When the reaction TiCl4 → TiCl3* + Cl* (dissociative adsorption) on monolayer MoS2, with one top S in 16 missing (A = 1.40 nm² per surface cell) is calculated with r2SCAN+rVV10 (remark: its electronic state is in doubt), the Ti-S internuclear distance across the new bond in the optimized product structure is 2.47 angstrom and the Cl-Mo internuclear distance across the new bond in the optimized product structure is 2.49 angstrom.